[DFT (LDA)] Nb2MoN3 [Cmcm]: B0 = 370 GPa
[PET-OMat-S (machine-learned potential)] Mo4FeCoB4 [P4/m]: B0 = 276 GPa
[PET-MAD-S 1.6 (machine-learned potential)] ordered InP0.6As0.4 [R3m]: B0 = 61 GPa
[DFT-PBE] GeHfN2O [Cc]: B0 = 91 GPa